Formula; Symmetry; System; Method; Remark; Result
gas-phase reaction Ir(Me-amd)(C2H4)2 + H2 → IrH(C2H4)2 + HMe-amd; -; Me-amd: N,N'-dimethylacetamidinato; r2SCAN-D4//PBE0-D3(BJ); not checked against measurements; ΔH_rxn at 298 K 108.1 kJ mol⁻¹
α-Al2O3; R-3c; interstitial C, net spin 1 μB at charge +1 and 0 μB at charge 0, in a metastable form at charge +1; HISS; "one charge is never the lowest (negative U); such values missed their lab check"; "vertical emission energy for radiative capture of an electron by the defect in charge state +1 3.54 eV; Franck-Condon photoionization energy for electron release from charge 0 6.72 eV; vertical emission energy for radiative hole capture at charge state 0 2.73 eV; vertical optical transition energy for hole ionization at q = +1 5.90 eV"
α-quartz SiO2; P3221; Cu on Si's site, charge +1, spin 2, about C2 symmetry, nucleus: Si with 4 O at 1.59 to 1.69 Å, 3.36 Å from the atom with the most spin, mean of 2 alike; r2SCAN on HSE06 geometries; a lower, rearranged state exists; net unpaired spin inside the atomic Voronoi polyhedron -0.012 electrons
reaction Co(tmeda)Cl2* → Co(CH3N(CH2)CH2CH2N(CH3)CH3)Cl2* + H* on Al/Co-terminated CoAl(110); -; tmeda: tetramethylethylenediamine; harmonic transition-state theory on optB88-vdW//rev-vdW-DF2; the same calculation in rev-vdW-DF2 missed its lab check on barriers; "log10 of the forward rate coefficient in s⁻¹ at 200 °C 4.6; log10 of the forward rate coefficient in s⁻¹ at 300 °C 5.8; log10 of the forward rate coefficient in s⁻¹ at 400 °C 6.6; log10 of the backward rate constant in site⁻¹ s⁻¹ at 300 °C and unit coverages 1.4; base-10 logarithm of the reactive sticking coefficient at 300 °C 0.0"
AlSb; F-43m; interstitial C; r2SCAN+rVV10 with HSE06 band edges; "a lower state may be missing; a charge may not be stable"; zero-phonon line for hole capture in charge state -1 1.08 eV
a-InGaZnO4 (cooling rate 270 K/ps); -; O atom (bonded to 1 In and 2 Zn at 1.84 to 2.03 Å), defect-free quenched configuration #3; r2SCAN with semicore states; "such values missed their lab check; a learned potential made the glass"; oxygen-17 quadrupolar coupling C_Q 4.10 MHz
diamond cubic Si; -; point defect O_Si, charge q = 0, off-site relaxation of O, quasi-interstitial beside the vacant site; PBEsol (partly with r2SCAN force constants) + T-matrix; "not checked against measurements; from a small supercell, whose images affect the defect strongly"; resonance frequency for phonon scattering 1.8 THz
cubic diamond (C); -; point defect La_C, +1 charge state, 1 × 10²⁰ defects per cm³, excluding phonon scattering by free carriers; PBEsol (partly with r2SCAN force constants) + T-matrix and Boltzmann transport; "the same calculation in r2SCAN missed its lab check on dopants that give free carriers; from a small supercell, whose images affect the defect strongly"; "mean phonon-defect scattering rate at 4 THz (force-constant perturbation only) 0.39 ns⁻¹; mean phonon-defect scattering rate at 6 THz (force-constant perturbation only) 2.1 ns⁻¹; mean phonon-defect scattering rate at 8 THz (force-constant perturbation only) 7.3 ns⁻¹; mean phonon-defect scattering rate at 12 THz (force-constant perturbation only) 72 ns⁻¹; mean phonon-defect scattering rate at 16 THz (force-constant perturbation only) 210 ns⁻¹; mean phonon-defect scattering rate at 24 THz (force-constant perturbation only) 150 ns⁻¹"
β-Si3N4; P63/m; Bi on Si's site, net spin 1 μB at charge 0 and 0 μB at charge -1, in a metastable form at charge 0; DD-r2SCAN; "it has rearranged away from the named sites; one charge is never the lowest (negative U); from an extrapolated curve; such barriers missed their lab check, and real ones can be far lower"; classical h⁺ capture barrier (CCD curve crossing, q_initial = -1) 0.65 eV
interstitial O in amorphous In-Ga oxide (In:Ga = 1:5); -; at a site where it rests at charge 0 as a peroxide ion, with O bonded to Ga at 1.88 Å, In at 2.13 Å, and O bonded to Ga at 1.86 Å, Fermi level at the conduction band minimum, against ½O2; HSE06; "a learned potential made the glass; not checked against measurements, and a related check on crystals missed; one site in one model"; E_f (q = 0) 1.02 eV
the reaction CHC* → CH* + C* on N-terminated ε-TaN(10-11); -; -; r2SCAN+rVV10//rev-vdW-DF2; not checked against measurements; ΔE of reaction with adsorbates at infinite separation 0.08 eV
bare NiSi(010), in the setting Pnma, whose b is the shortest axis; -; "surface Si atom (bonded to 4 Ni and Si, and to F of the adsorbate; 0.1 Å above the adsorbate-free surface's top heavy atom; one of 3 alike) beside reacted SF6 (split into F3S (on Ni) and 3 × F (on Si)), coverage 0.89 per nm²"; r2SCAN+rVV10; "the thin slab distorts; the surface is metastable, as it has a lower form; other products may be lower"; "distance from Si to its nearest bonded Ni neighbour 2.27 Å; longest Si–Ni bond length 2.42 Å; interatomic distance between bonded Si atoms 2.51 Å; bond length between surface Si and adsorbate F 1.61 Å"
the (323) twin boundary in C11b WSi2; -; -; LAK + Landauer transport; "the same calculation in r2SCAN missed its lab check on pure metals' clean boundaries; sensitive to the cell, as the crystal has few channels"; "specific resistance 17.2 fΩ m²; ⟨R⟩, average electron reflection probability 70.3 %; Landauer–Büttiker conductance per unit area 0.04080 ×10¹⁵ S/m²"
RhSi; #62; randomly distributed Si vacancies, Si-site fraction 6%, overall site fraction 3.0/100; PBEsol; -; DOS at EF 0.38 states/(eV atom)
hexagonal La2O3; -; point defect Al_La, charge -1, spin 1/2, about Cs symmetry, nucleus: La with 7 O at 2.41 to 2.94 Å, with the most spin, mean of 2 alike; HSE06; the cell is far too small for this state; "net unpaired spin inside the atomic Voronoi polyhedron 0.113 electrons; PAW-sphere s spin population of the atom 0.001 electrons; PAW-sphere p spin population of the atom 0.005 electrons; d-orbital spin population in the atom's PAW sphere 0.043 electrons; f-electron spin density integrated over the atomic PAW sphere 0.010 electrons"
O dangling bond (backed by one Si) with F in place of the O near the interface of SiO2 on the polar faces of 4H-SiC; -; 3.3 Å inside the amorphous SiO2 layer from interface 1, which it forms with the Si face ((0001)) of 4H-SiC; HSE06; "one site in one model; not checked against measurements"; passivation reaction energy (negative if exothermic) exchanging atoms with F2 molecules and O2 molecules (Fermi level at mid-gap of 4H-SiC) -3.44 eV
Ca-doped monoclinic Hf0.5Zr0.5O2 (P21/c) with Ca on 3.12% of cation sites and charge-compensating vacancies on 1.56% of O sites; -; unstressed, disorder represented by a single Zr16Hf15CaO63 quasirandom cell; LDA; not checked against measurements; ⟨ε∞⟩ 5.07
a-InGaZnO (In:Ga:Zn = 1:1:4); -; "Zn atom (bonded to 4 O; 3.66 Å from the defect) at an O vacancy holding one H (charge +1; as H on metal; the missing O was bonded to 1 Ga and 2 Zn; nearest metals Zn at 1.9 Å, Ga at 1.9 Å, Zn at 2.3 Å, Zn at 3.5 Å and In at 3.6 Å)"; r2SCAN; "not checked against measurements; a learned potential made the glass; without the cell's charged background, about 0.2 eV higher per unit of positive charge; with the core hole its sign may differ"; "Zn 1s binding energy shift in the initial-state approximation, relative to the Zn mean in the pristine film -0.39 eV; defect-induced initial-state shift in the Zn 1s binding energy of the same atom 0.01 eV"
bixbyite In2O3; #206; (O_i–O_i) defect complex, lowest-energy configuration for each charge state; DD-r2SCAN; not checked against measurements; "relaxation volume ΔV_rel of the 0 charge state 15.8 Å3; min. slope of formation energy vs. (001) biaxial tensile strain across orientational variants of the defect, charge 0 -200 meV/%; upper bound over defect orientations of the formation energy change per unit tensile biaxial strain in the (001) plane, defect charge 0 -165 meV/%; dE_f/dε for uniaxial stress ∥ [110] (ε > 0 in tension, q = 0, min. over orientations) -122 meV/%; strain sensitivity of the defect formation energy under [110] uniaxial tensile stress, signed maximum over orientations (q = 0) -15 meV/%"
intermediate in the aqueous oxidation of the Si-Si bond of Si(AsH2)(SiH3)(OH)-SiH3 (a cluster model of silicon with arsenic) by peracetic acid; -; "3 further explicit waters, etchant at 1 mol/L, multistep oxidation; at this point: adduct"; B3LYP-D4/C-PCM; -; silicon–silicon separation along the bond to the leaving group 2.368 Å
gas-phase reaction WCl5 + Si(OH)(NH2)3 → W(OSi(NH2)3)Cl4 + HCl; -; "second reactant: a molecular model of a silanol on nitride; surface modeled: silicon nitride"; ωB97M-V//ωB97X-D3(BJ); -; "Eckart-barrier tunneling enhancement factor at the highest saddle point at 100 °C 1; Eckart-barrier tunneling enhancement factor at the highest saddle point at 200 °C 1; Eckart-barrier tunneling enhancement factor at the highest saddle point at 300 °C 1; Eckart-barrier tunneling enhancement factor at the highest saddle point at 400 °C 1"
NH3/TiN(100) adsorption system with a bare substrate; -; molecular adsorption, coverage 0.86 nm⁻²; r2SCAN+rVV10; the program warned about an electronic state; "adsorbate charge state from Bader charge analysis (net charge, electron gain negative) 0.04 e; ΔΦ_ads -0.54 eV"
NiAl; #221; [010]-oriented step edge on the aluminum-terminated (100) face, stepped (201) surface, 5.7 Å terraces separated by unreconstructed monolayer-high steps, edge termination favored by PBEsol at the middle of the chemical potential range, least coordinated site Al with 8 neighbors, 0.5 Al atoms per period short of the bulk-plus-terrace count; PBEsol; such dipoles came out smaller than the few measured ones; step dipole moment per repeat unit (positive when it reduces the work function) -0.164 D
ordered Hf0.5Zr0.5O2; #7; (F_O–N_O) defect complex, polar orthorhombic phase, Hf and Zr in alternate (001) planes, charge 0, on the O site with 2 Zr at 2.04 to 2.16 Å and 1 Hf at 2.13 Å and the O site with 2 Hf at 2.12 to 2.24 Å and 2 Zr at 2.15 to 2.26 Å, atom: Hf with 5 O at 2.07 to 2.18 Å, 1 N at 2.17 Å and 1 F at 2.26 Å, 2.2 Å from the defect; HSE06 ΔSCF on r2SCAN geometries; "such values missed their lab check, which had only other elements; the frozen core may make Hf's shifts 10 to 20% too large"; binding-energy shift of the Hf 4f photoemission peak from its position in the defect-free material -0.17 eV
gaseous MoO2(OEt); -; name: ethoxodioxomolybdenum; ωB97X-D3(BJ); -; zero-point energy 2.094 eV
amorphous In-Ga-Zn oxide (In:Ga:Zn = 1:1:2); -; "Zn atom (bonded to 4 O; 3.67 Å from the defect) at an O vacancy (charge 0; the missing O was bonded to 1 In and 3 Zn; nearest metals In at 1.6 Å, Zn at 1.8 Å, Zn at 2.3 Å, Zn at 2.4 Å and Ga at 3.6 Å)"; HSE06 on r2SCAN geometries; "such values missed their lab check; a learned potential made the glass"; C_Q(⁶⁷Zn) -19.7 MHz
zinc-blende InP; #216; (v_In–v_P) defect complex, charge -1, spin 1/2, about C3v symmetry, nucleus: In with 4 P at 2.55 to 2.58 Å, 4.06 Å from the atom with the most spin, mean of 3 alike; r2SCAN on HSE06 geometries; this charge is never the stable one; net unpaired spin inside the atomic Voronoi polyhedron 0.008 electrons
single Te atom adsorbed on a suspended 2H-WTe2 monolayer; -; -; rev-vdW-DF2; -; equilibrium charge state at midgap 0.00 e
amorphous Ta2O5 with 4.7×10¹⁴ OH/cm²; -; "reaction Ru(tmm)(CO)3 → Ru(tmm)(CO)2* + CO (Ru(tmm)(CO)3 = tricarbonyl(trimethylenemethane)ruthenium) at a full inhibitor layer of ethanol (bound by EtOH + OH* → C2H5O* + H2O; 4.7 per nm²), less one molecule per cell,, 1.27 nm² supercell"; rev-vdW-DF2//r2SCAN+rVV10; "not checked against measurements; a higher saddle may lie on the way; from a constrained structure, not a true saddle; one patch of a glass that a learned potential made; the constraint may raise the top; the slab has a lower form"; "apparent activation energy relative to the separated reactants 3.00 eV; reaction barrier from the adsorbed state 3.54 eV; ΔETS = ETS(with inhibitor) − ETS(without inhibitor), best site on each surface 2.12 eV"
4H-SiC; #186; (F_C–N_i) defect complex, 4H polytype, charge +1, spin 1/2, on the hexagonal site of C, about Cs symmetry, nucleus: F with 1 Si at 1.62 Å, part of the defect, 1.96 Å from the atom with the most spin; HSE06; a lower, rearranged state exists; "net unpaired spin inside the atomic Voronoi polyhedron 0.085 electrons; PAW-sphere s spin population of the atom 0.006 electrons; PAW-sphere p spin population of the atom 0.074 electrons"
gaseous TaCl(OEt)⁻; -; anion of: chloro(ethoxo)tantalum; ωB97M-V//ωB97X-D3(BJ); a ground state's spin is unsure; spin multiplicity of the ground state 3
SiBr4* on Si-terminated C54-TiSi2(111); -; -; detailed balance with unit sticking on rev-vdW-DF2; this method missed its lab check on binding energies; "log10 of the desorption rate constant in s⁻¹ at 200 °C 12.2; log10 of the desorption rate constant in s⁻¹ at 300 °C 12.8; log10 of the desorption rate constant in s⁻¹ at 400 °C 13.3"